Calculated properties

osmium (Os) (P6_3/mmc), Mn diffusion via vacancies, on Os's site, paired with a vacancy of Os by optB86b-vdW on r2SCAN geometries -> magnetic moment of the manganese atom in the minimum-energy configuration 1.84 Bohr magnetons
Mo_Si defect 2.6 Å beneath the Si/Ti-terminated (0001) surface of Ti5Si3 by rev-vdW-DF2 (remark: this method missed its lab check on pure metals) -> substitution energy of Mo for Si relative to bulk Mo and bulk Si 2.57 eV, impurity segregation energy, E(this site) − E(same site type 5.1 Å deep) -0.31 eV